We ran CCSD(T)//ωB97X-D3(BJ) on the polar dissociation of an isolated SiFClI2 molecule to SiFClI⁺ and I⁻ by electron impact (remark: not checked against measurements) and found that its thermochemical onset at 0 K is 7.89 eV.